Simulation summary

## pristine AlN(101̄0), ordered monolayer of the carboxylic acid C9H18O2 (R-COOH → RCOO* + H*, R = octyl, H* on a surface anion), surface density 4.32 molecules per nm², 2 in each cell
r2SCAN+rVV10 on rev-vdW-DF2 geometries results
remark: not checked against measurements
average reaction energy per adsorbate (uncoated surface and gas as reference, negative = favourable): -4.76 eV

## clean Ir(111), ordered monolayer of the sulfonic acid C8H18O3S (R-SO3H → RSO3* + ½ H2, R = octyl), surface density 4.49 molecules per nm², 2 in each cell
BEEF-vdW on rev-vdW-DF2 geometries results
remark: not checked against measurements; a thicker slab probably binds a little more strongly
average reaction energy per adsorbate (uncoated surface and gas as reference, negative = favourable): -0.99 eV

## bare Rh(111), ordered monolayer of the carboxylic acid C11H5F17O2 (R-COOH → RCOO* + ½ H2, R = 1H,1H,2H,2H-perfluorodecyl), 2.3 molecules per nm², 1 per cell
BEEF-vdW on rev-vdW-DF2 geometries results
remark: not checked against measurements
average reaction energy per adsorbate (uncoated surface and gas as reference, negative = favourable): -1.24 eV
surface work function prior to functionalisation: 5.36 eV

## unmodified ZrO₂(1̄11) in the monoclinic phase, ordered monolayer of the alcohol C10H5F17O (R-OH → RO* + H*, R = 1H,1H,2H,2H-perfluorodecyl, H* on a surface anion), surface density 3.38 molecules per nm², 3 in each cell
r2SCAN+rVV10 on rev-vdW-DF2 geometries results
remark: not checked against measurements; protons moved, so the layer isn't quite the equation's product
average reaction energy per adsorbate (uncoated surface and gas as reference, negative = favourable): -2.28 eV